{"formula": "Ge4Pd5Pt4", "sg": "P-1", "case": "V_Ge^{0}, simulation box of 26 atoms", "xc": "DFT (r2SCAN)", "DOS within ~0.4 eV of EF [states/eV per atom]": 0.408}
{"formula": "Ru5Rh3Co4", "sg": "P3m1", "xc": "LDA (VWN)", "DOS within ~0.4 eV of EF [states/eV per atom]": 1.105, "spin polarisation of the electronic states near the Fermi level [%]": -7.61, "max. atomic spin moment ms [μ_B]": 1.647}
{"formula": "Mo2S6Ta", "case": "two-dimensional (2D) nanosheet", "xc": "DFT-PBEsol", "DOS within ~0.4 eV of EF [states/eV per atom]": 0.321}
{"formula": "HfMo8Nb2", "sg": "C2/m", "xc": "vdW-DF3-opt1", "DOS within ~0.4 eV of EF [states/eV per atom]": 0.607}
{"formula": "Ag4Ca2Ga3Zn", "sg": "C222", "case": "Ge_Ga (4-fold site), 1 out of 9", "xc": "BEEF-vdW", "DOS within ~0.4 eV of EF [states/eV per atom]": 0.468}
{"formula": "YScZn6", "sg": "P4/mmm", "xc": "DFT (r2SCAN)", "DOS within ~0.4 eV of EF [states/eV per atom]": 0.281}
{"formula": "D03 Fe3Si", "case": "In_Si, 1 out of 8", "xc": "DFT (r2SCAN)", "DOS within ~0.4 eV of EF [states/eV per atom]": 0.762, "spin polarisation of the electronic states near the Fermi level [%]": -46.38, "max. atomic spin moment ms [μ_B]": 2.687}
{"formula": "CoCrTaV", "sg": "I4/mmm", "xc": "DFT (LDA)", "DOS within ~0.4 eV of EF [states/eV per atom]": 1.122, "max. atomic spin moment ms [μ_B]": 0.000}